DFT results

| formula | space group | system | method | DOS within ~0.4 eV of EF [states/eV per atom] |
|---|---|---|---|---|
| PtPdAgAl | P4mm, tetragonal | Ge(Al), 1 in 8 | MS-PBEl | 0.269 |
| AgS₂ | Pa3̄, cubic | neutral Ag(S), 24-atom cell | v2-sregTM | 0.463 |